r2SCAN run on PtNi4Mn (No. 65) finished: colour CIELAB (L*) = 83, colour CIELAB (a*) = 2, colour CIELAB (b*) = 5, colour CIELAB (C*) = 5
r2SCAN run on GaPd2MgLa (No. 119) finished: colour CIELAB (L*) = 80, colour CIELAB (a*) = 3, colour CIELAB (b*) = 15, colour CIELAB (C*) = 15
r2SCAN run on Ga2Zn3Ag3 (No. 12) finished: colour CIELAB (L*) = 89, colour CIELAB (a*) = 1, colour CIELAB (b*) = -2, colour CIELAB (C*) = 2
r2SCAN run on Ir4LaGe6 (No. 121) finished: colour CIELAB (L*) = 73, colour CIELAB (a*) = -3, colour CIELAB (b*) = -1, colour CIELAB (C*) = 3
r2SCAN run on Pt2W (No. 63) finished: colour CIELAB (L*) = 80, colour CIELAB (a*) = -1, colour CIELAB (b*) = -3, colour CIELAB (C*) = 3
r2SCAN run on Rh3Mn2La (No. 191) finished: colour CIELAB (L*) = 80, colour CIELAB (a*) = 2, colour CIELAB (b*) = 3, colour CIELAB (C*) = 4
r2SCAN run on Ba2Pt4Sb3As (P-4m2) finished: colour CIELAB (L*) = 74, colour CIELAB (a*) = 2, colour CIELAB (b*) = 13, colour CIELAB (C*) = 13
r2SCAN run on dizirconium silicide (Zr2Si) (No. 189) finished: colour CIELAB (L*) = 78, colour CIELAB (a*) = 7, colour CIELAB (b*) = 16, colour CIELAB (C*) = 17
r2SCAN run on VCo2Si (No. 225) finished: colour CIELAB (L*) = 76, colour CIELAB (a*) = -1, colour CIELAB (b*) = -11, colour CIELAB (C*) = 11
r2SCAN run on Y3Mg3Zn8 (Immm) finished: colour CIELAB (L*) = 82, colour CIELAB (a*) = 1, colour CIELAB (b*) = 7, colour CIELAB (C*) = 7
r2SCAN run on Sc4C2BiAs (No. 187) finished: colour CIELAB (L*) = 75, colour CIELAB (a*) = -5, colour CIELAB (b*) = 3, colour CIELAB (C*) = 6
r2SCAN run on ZnZr8C4 (No. 87) finished: colour CIELAB (L*) = 70, colour CIELAB (a*) = 2, colour CIELAB (b*) = 1, colour CIELAB (C*) = 3